Computed values

intermetallic TiCrRu5Ir (space group Amm2, No. 38) was studied in optB88-vdW, where its average DOS within approximately ±0.2 eV of the Fermi level equals 1.085 states/eV per atom.
Within BEEF-vdW, In4N2AsSb (space group Pmm2, No. 25) is found to have an average DOS within approximately ±0.2 eV of the Fermi level of 0.242 states/eV per atom.
intermetallic TiFeIrIn (space group F-43m, No. 216) was studied in PBEsol, where its average DOS within approximately ±0.2 eV of the Fermi level equals 0.281 states/eV per atom, its average v_F equals 2.112 10⁵ m/s, its Voigt–Reuss–Hill shear modulus equals 91.68 GPa, its polycrystalline Young's modulus (Hill) equals 240.5 GPa, its elastic stiffness c11 equals 311.6 GPa and its elastic stiffness c12 equals 163.1 GPa.
intermetallic ZrNi2Cu3 (space group P6/mmm, No. 191) (same cell size and shape as ZrNi2Zn3) was studied in LDA, where its average DOS within approximately ±0.2 eV of the Fermi level equals 0.605 states/eV per atom and its largest single-site spin moment (m_max) equals 0.000 μ_B.